First-principles data

With r²SCAN, we obtain for the (311) surface of orthorhombic B3Ni4 (spin polarisation off) a surface energy of 2.38 J/m2.

Calculations on Sn4Ti7 (space group C2/m) with r2SCAN+rVV10 yield a density of 6.46 g/cm³, an energy above competing phases of 25 meV/atom, a cohesive energy of 4.79 eV/atom and a states at Fermi level of 0.63 per eV per atom.